Computed values

| compound | symmetry | system | theory | result |
|---|---|---|---|---|
| trigonal VHfS<sub>2</sub>Te<sub>2</sub> | P-3m1, No. 164 | in the HfSnS<sub>2</sub>Te<sub>2</sub> lattice | rVV10 | lowest optical phonon at the zone centre (negative if imaginary) -117.0 cm⁻¹ |
| orthorhombic ordered Sc<sub>0.625</sub>In<sub>0.375</sub>N | Immm, No. 71 | - | DD-r²SCANH | theoretical smallest direct gap 2.050 eV |
| CoNi7 | Cmmm | - | EAM (force field) | bulk modulus 180 GPa |
| AuGeAs | R3m | - | OFR2 | hole mass (harmonic mean over directions) 0.218 m_e |
| rhombohedral ordered Mg<sub>0.2</sub>Zn<sub>0.8</sub>S<sub>0.8</sub>Se<sub>0.2</sub> | R3m, No. 160 | under biaxial strain of +2% in the (0001) plane | SOGGA | energy relative to the unstrained cell 6.401 meV/atom; mean in-plane stress, positive in tension 2.602 GPa |
| rhombohedral Al<sub>7</sub>NP<sub>3</sub>As<sub>3</sub> | R3m, No. 160 | - | MS0 | theoretical smallest direct gap 0.714 eV |
| tetragonal PdPtRu<sub>2</sub> | P4/mmm, No. 123 | - | r2SCAN | density 14.66 g/cm³; mean distance to the nearest neighbour 2.707 Å; lattice constant a 3.829 Å; lattice constant c 3.891 Å; mean distance from the Ru site to its 12 nearest neighbours 2.722 Å |
| tetragonal Hg<sub>3</sub>LiPd<sub>2</sub>Y<sub>6</sub> | I4mm, No. 107 | - | PBEsol | lowest optical phonon at the zone centre (negative if imaginary) 36.38 cm⁻¹ |